Simulation summary

1. Au2V3 (I4/mmm): HSE12 density of states within about 0.2 eV of the Fermi level 0.449 states/eV per atom
2. Pt2NiAl3 (R3m), -0.5% biaxial strain in the (11-20) plane: BLYP density of states within about 0.2 eV of the Fermi level 0.468 states/eV per atom
3. NbB4 (Immm), on the lattice of CrB4: DFT-LDA density of states within about 0.2 eV of the Fermi level 0.250 states/eV per atom
4. In4NAs3 (Amm2), on the lattice of In4NP3: HSE06 hybrid DFT density of states within about 0.2 eV of the Fermi level 0.073 states/eV per atom
5. TiNbCN (R3m), at 7.5 GPa: DFT (PBEsol) density of states within about 0.2 eV of the Fermi level 0.329 states/eV per atom, mean Fermi velocity 6.606 10⁵ m/s
6. InGa3AsSb3 (Cm), at 6 GPa: HISS+SOC density of states within about 0.2 eV of the Fermi level 0.319 states/eV per atom
7. Ag2Au (C2/m), -0.75% biaxial strain in the (001) plane: r2SCAN meta-GGA density of states within about 0.2 eV of the Fermi level 0.243 states/eV per atom, energy relative to the unstrained cell 0.826 meV/atom, mean in-plane stress, positive in tension -1.035 GPa
8. Ti2GaN (P63/mmc): HSE06 hybrid DFT density of states within about 0.2 eV of the Fermi level 0.325 states/eV per atom
9. Au3PdZr2 (P4mm): r2SCAN+SOC density of states within about 0.2 eV of the Fermi level 0.356 states/eV per atom
10. Pt2Mo (Immm): HSEsol+SOC density of states within about 0.2 eV of the Fermi level 0.475 states/eV per atom, mean Fermi velocity 6.297 10⁵ m/s
11. Nb2Ta2GeSi (P4mm): mBEEF density of states within about 0.2 eV of the Fermi level 0.485 states/eV per atom
12. Mo6B3C (Amm2): DFT (PBEsol) density of states within about 0.2 eV of the Fermi level 0.495 states/eV per atom
13. PdAu (Pmmn): HSE06 hybrid DFT (remark: doubtful: the average over energy may be far from the value at the Fermi level itself, and can even change the other way) density of states within about 0.2 eV of the Fermi level 0.302 states/eV per atom, mean Fermi velocity 8.242 10⁵ m/s
14. NbCoNiAl (F-43m), +2% uniaxial strain along [111], other dimensions held: WC density of states within about 0.2 eV of the Fermi level 1.021 states/eV per atom, mean Fermi velocity 2.124 10⁵ m/s, spin polarisation near the Fermi level -24.40 %, largest spin moment on one atom 0.533 μB
15. Ag4SnSb (P4/mmm): MS-PBEl density of states within about 0.2 eV of the Fermi level 0.343 states/eV per atom
16. Nb3Pd (Cmmm): r2SCAN meta-GGA density of states within about 0.2 eV of the Fermi level 0.803 states/eV per atom, mean Fermi velocity 4.781 10⁵ m/s, Drude plasma energy (mean over directions) 6.047 eV, resistivity times mean free path, ρλ (mean over directions) 7.970 10⁻¹⁶ Ω m²
17. ZnPdZrHf (P4mm): r2SCAN meta-GGA density of states within about 0.2 eV of the Fermi level 0.835 states/eV per atom, mean Fermi velocity 3.110 10⁵ m/s, Drude plasma energy (mean over directions) 3.907 eV, Drude plasma energy (in the basal plane) 3.900 eV, Drude plasma energy (along c) 3.923 eV, resistivity times mean free path, ρλ (mean over directions) 12.40 10⁻¹⁶ Ω m²
18. Sc4SbTe4 (C2/m): N12 density of states within about 0.2 eV of the Fermi level 0.325 states/eV per atom
19. TiNbZn2 (P4/mmm), -2% uniaxial strain along [100]: OFR2 density of states within about 0.2 eV of the Fermi level 0.659 states/eV per atom, mean Fermi velocity 3.988 10⁵ m/s, energy relative to the unstrained cell 2.481 meV/atom, uniaxial stress, positive in tension -2.346 GPa
20. A15 Mo3Sn (Pm-3n), -1% biaxial strain in the (001) plane: DFT (PBEsol) density of states within about 0.2 eV of the Fermi level 0.590 states/eV per atom, energy relative to the unstrained cell 4.976 meV/atom, mean in-plane stress, positive in tension -5.027 GPa
21. InAgZr2 (Pmmm): r2SCAN meta-GGA density of states within about 0.2 eV of the Fermi level 0.811 states/eV per atom, mean Fermi velocity 4.446 10⁵ m/s, Drude plasma energy (mean over directions) 5.155 eV, resistivity times mean free path, ρλ (mean over directions) 10.16 10⁻¹⁶ Ω m²
22. Ti2S (P-3m1): HSE06 hybrid DFT density of states within about 0.2 eV of the Fermi level 0.253 states/eV per atom, mean Fermi velocity 2.995 10⁵ m/s
23. Cd2Ir3Zr2 (R-3m), +2.4% uniaxial strain along [1-100]: DFT (PBEsol) density of states within about 0.2 eV of the Fermi level 0.506 states/eV per atom, energy relative to the unstrained cell 4.839 meV/atom, uniaxial stress, positive in tension 3.344 GPa
24. Nb2CSe2 (R-3m): SCAN+rVV10 density of states within about 0.2 eV of the Fermi level 0.202 states/eV per atom